According to r2SCAN+rVV10, a neutral Fr self-interstitial in NiFrBr3 in P6_3/mmc, no. 194 (30 atoms/cell) has a calculated widest DOS gap near the Fermi level EF of 1.456 eV and a calculated E_LUMO − E_HOMO of 0.000 eV.
At the DFT-r2SCAN level, a substitutional Mg impurity at the In site in InCuLa in P31m, no. 157 (sublattice concentration 1/9) shows a DOS near EF (about ±0.4 eV) of 0.635 states/eV per atom.